amorphous InGaZnO4 of low density (5.24 g/cm³), Ga atom (bonded to 4 O at 1.81 to 1.88 Å) (the 2nd highest in coupling of 4 such), defect-free, quenched sample 3
functional: r2SCAN with semicore states
remark: such values missed their lab check; a learned potential made the glass
quadrupole coupling C_Q of ⁷¹Ga: -9.9 MHz